First-principles data

According to rev-vdW-DF2, the band of the O-H stretch of OH bonded to Ge (one mode per cell) at the reacting site after the step H2O(g) → OH* + H* (at the two atoms of one dimer (bare Ge and bare Ge)) on Si(001)-(2×1):H surface (termination intact outside the sites involved) (slab model with a cell area of 2.4 nm²) (remark: not checked against measurements; the product may have lower forms) has an IR intensity per cell from the dynamic dipole normal to the surface of 15 km/mol.
According to rev-vdW-DF2, the band of the antisymmetric deformation of CH3 bonded to In (4 modes per cell) at the reacting site after the step O-H* + InMe3 → O-InMe2* + CH4 on Q³ α-cristobalite SiO2(101) surface (4.9 SiOH nm⁻²) (slab model with a cell area of 1.6 nm²) (remark: not checked against measurements; the product may have lower forms) has an IR intensity per cell from the dynamic dipole normal to the surface of 3.1 km/mol.
At the r2SCAN+rVV10 level, the band of the bend of NH bonded to three Al (the 2nd highest in wavenumber of 4 such; one mode per cell) at the reacting site after the step N-H* + SiMe3(NMe2) → N-SiMe3* + HNMe2 on AlN(10-10) with all Al on-top sites singly occupied by NH2 and all N on-top sites by H (slab model with a cell area of 0.9 nm²) (remark: not checked against measurements; the product may have lower forms) shows an IR intensity per cell from the dynamic dipole normal to the surface of 0.1 km/mol.
At the DFT-PBEsol level, the band of the antisymmetric C-H stretch of CH3 bonded to C (2 modes per cell) at the reacting site after the step O-H* + ZnEt2 → O-ZnEt* + C2H6 on hydroxylated monoclinic HfO2(-111), with 2.3 terminal OH and 2.3 bridging OH per nm² (1.3 nm² cell) (remark: not checked against measurements; the product may have lower forms) shows an IR intensity per cell from the dynamic dipole normal to the surface of 30 km/mol.
At the rev-vdW-DF2 level, the band of the Si-N stretch of NH2 bonded to Si (mixed with the motion of the slab's own bonds; 2 modes per cell) at the reacting site after the step N-H* + MoCl5 → N-MoCl4* + HCl on β-Si3N4(0001) covered with NH2 (6.0 nm⁻²) and NH (6.0 nm⁻²) (slab model with a cell area of 1.5 nm²) (remark: not checked against measurements; the product may have lower forms) shows an IR intensity per cell from the dynamic dipole normal to the surface of 16 km/mol.
At the DFT-PBEsol level, the band of the torsion of CH3 bonded to N (mixed with the skeletal bend at Hf bonded to three N and O; 2 modes per cell) at the reacting site after the step O-H* + Hf(NMe2)4 → O-Hf(NMe2)3* + HNMe2 on Ge(100)-(2×1):H,OH (one of each per dimer, OH at the same end of every dimer in a row) (slab model with a cell area of 1.3 nm²) (remark: not checked against measurements; the product may have lower forms) shows an IR intensity per cell from the dynamic dipole normal to the surface of 0.0 km/mol.
At the r2SCAN+rVV10 level, the band of the bend of SiH bonded to three C (mixed with the motion of the slab's own bonds; skeletal bend at C bonded to four Si; the 2nd highest in wavenumber of 3 such; 8 modes per cell) at the reacting site after the step SiH4(g) → SiH3* + H* (at two bonded surface atoms (bare Si and bare C)) on 4H-SiC(11-20) with adsorbed H covering the rest of the surface (slab model with a cell area of 1.1 nm²) (remark: not checked against measurements; the product may have lower forms; less sure, as it couples to atoms that were held) shows an IR intensity per cell from the dynamic dipole normal to the surface of 22 km/mol.
According to DFT-PBEsol, the band of the Al-O stretch of OH bonded to two Al and Hf (mixed with the skeletal bend at Al bonded to six O; motion of the slab's own bonds; one mode per cell) at the reacting site after the step O-H* + HfI4 → O-HfI3* + HI on hydroxylated alpha-Al2O3 (0001) carrying 15.3 × 10¹⁴ bridging OH/cm² (slab model with a cell area of 1.4 nm²) (remark: not checked against measurements; the product may have lower forms; less sure, as it couples to atoms that were held) has an IR intensity per cell from the dynamic dipole normal to the surface of 35 km/mol.